a single gas-phase pair of neutral Y and Re atoms (lowest-lying state found, classical elastic scattering, repulsive part of the interaction, vs. relative kinetic energy) was studied in scalar-relativistic MP2 (remark: not checked against measurements; less sure, as one determinant describes the pair poorly; far from CCSD(T), as second order isn't enough), where its momentum-transfer cross section at 100 eV equals 4.81 Å², its momentum-transfer cross section at 300 eV equals 3.23 Å² and its momentum-transfer cross section at 1000 eV equals 1.89 Å².